Computed values

PtPdGe2 (Pmn21), +2% uniaxial strain along [100], other dimensions held by DFT (PBE) -> mean density of states in a window of roughly ±0.2 eV centred on EF 0.299 states/eV per atom, energy difference ΔE with respect to the unstrained lattice 3.637 meV atom⁻¹, uniaxial stress σ (positive in tension) 3.279 GPa
HgZn3S2Se2 (Cm), -1.5% uniaxial strain along [100] by MACE-MPA-0 (machine-learned potential) -> atomic volume 23 Å^3/atom
ordered HfSi0.75Ge0.25 (P2/m) by PET-OMat-S (machine-learned potential) -> lowest zone-center optical phonon frequency (negative if imaginary) -77.58 1/cm
zincite (ZnO) by PBEsol0 -> computed band gap Eg 3.1 eV; vs observed: band gap = 3.37 eV (wurtzite)
ordered AlSe0.75S0.25 (P3m1) by r2SCAN+D3(BJ) -> elastic stiffness coefficient c33 32.73 GPa, elastic stiffness coefficient c44 8.31 GPa, ν_VRH 0.248
TiSi3O8 (C2/m), fixed GeSi3O8 cell by DFT (PBE) (remark: doubtful) -> effective mass of electrons 2.35 m0
ordered ThPSe0.5S0.5 (P21/m), at a pressure of 4 GPa by DFT (PBEsol) -> atomic volume 21 Å^3/atom
IrNiAs (P4/nmm) by LAK (remark: doubtful) -> mean density of states in a window of roughly ±0.2 eV centred on EF 0.126 states/eV per atom
HfReS2Se2 (P3m1), +3% biaxial strain in the (0001) plane, other dimensions held by rev-vdW-DF2 -> mean density of states in a window of roughly ±0.2 eV centred on EF 0.482 states/eV per atom, energy difference ΔE with respect to the unstrained lattice 24.63 meV atom⁻¹, average in-plane stress (tensile positive) 6.096 GPa
Fe2SiP (Pmc21), ferromagnetic (100) sheets with alternating magnetization by r2SCAN meta-GGA -> net magnetization 0.1 Bohr magnetons per atom
diamond-cubic Ge by r2SCAN meta-GGA -> density ρ 5.282 g cm⁻³, ⟨dNN⟩ 2.457 Å, cell parameter a 5.674 Å, average Ge-site bond length (4 nearest neighbors) 2.457 Å; vs observed: density = 5.323 g/cm³ (cubic, 298 K), a = 5.658 Å (diamond, 298 K)
Pt3Ir5Si4 (P3m1) by MACE-MPA-0 (machine-learned potential) -> bulk elastic modulus 193 GPa